| compound | system | functional | remark | infrared intensity (per cell, field normal to the surface) [km/mol] |
|---|---|---|---|---|
| SiO2(101) (α-cristobalite, 4.9 single silanols/nm²) | band of the Zr-O stretch of OH bonded to Zr (mixed with the bend of OH bonded to Zr; 2 modes per cell) at the reacting site before the step Zr-O-H* + HfCl4 → Zr-O-HfCl3* + HCl (earlier: ZrCl4 binds at O-H and loses Cl as HCl, then H2O replaces the grafted group's Cl with OH, releasing HCl (three times)), cell area 1.6 nm² | DFT (PBEsol) | not checked against measurements; less sure, as it couples to atoms that were held | 13 |
| OH/Si(111) at 1 ML coverage (one OH atop each surface Si) | band of the torsion of OH bonded to Si (2 modes per cell) at the reacting site before the step O-H* + MoO2Cl2 → O-MoO2Cl* + HCl, cell area 1.2 nm² | r2SCAN+rVV10 | not checked against measurements; an idealized termination; less sure, as it couples to atoms that were held | 0.1 |